First-principles data

[rev-vdW-DF2] pristine (0001) face of the α polymorph of Al2O3, ordered monolayer of the thiol C7H8S (R-SH → RS* + H*, R = benzyl, H* on a surface anion), molecules packed at 2.56 per nm², 1 to a cell (remark: this kind of calculation missed its lab check; such tilts were far too large): tilt of the tails from the surface normal = 98 degrees